DFT results

compound	symmetry	method	result
Ba2TlSbO6	I4/m	HSE12s+SOC	computed smallest direct gap 1.865 eV
ZnAlSbS	R3m	r2SCAN meta-GGA	density 4.139 g/cm³; mean distance to the nearest neighbour 2.422 Å; lattice constant a 4.151 Å; lattice constant c 19.86 Å; mean distance from the Sb site to its 4 nearest neighbours 2.592 Å